Simulation summary

formula	symmetry	case	functional	remark	result
ZrMoTe8	P422	-	PBE	doubtful: it includes the strain energy of another functional's geometry	enthalpy of formation -0.31 eV atom⁻¹
Cl₂Li₅PS₄	Amm2	uniaxial strain ε = -0.75% along [010]	PBE	-	mean atomic volume 18.8 Å^3/atom
SrMg2Bi2	P-3m1	-	PBE0@PBE	-	calculated minimum direct energy gap 1.624 eV
Mg10TlIn	C2	-2.4% biaxial strain in the (001) plane	r2SCAN	-	density of states N(E) averaged over approximately E_F ± 0.4 eV 0.356 states/eV per atom; mean in-plane stress σ_∥ (positive = tensile) -1.840 GPa
NbMoPt₂ intermetallic	Pmm2	-	r2SCAN	-	density 15.37 g cm⁻³; average nearest-neighbor distance 2.762 angstrom; unit cell dimension a 2.762 angstrom; b 4.536 angstrom; c lattice constant 4.993 angstrom; avg. NN distance at the Nb site (12 neighbors) 2.813 angstrom
gold indium oxide (AuInO₂)	P4mm	-	r²SCAN+D4	-	density of states N(E) averaged over approximately E_F ± 0.2 eV 0.538 states/eV per atom; mean Fermi speed 2.253 10⁵ m/s
LaAs2FeO6	R3	on the lattice of LaSb2FeO6	PBE	-	largest local magnetic moment (spin contribution) 3.901 μ_B
hafnium zirconium oxide (Hf₃ZrO₈)	Cmmm	pressurized to 5 GPa	PBE0@PBE	-	calculated minimum direct energy gap 6.168 eV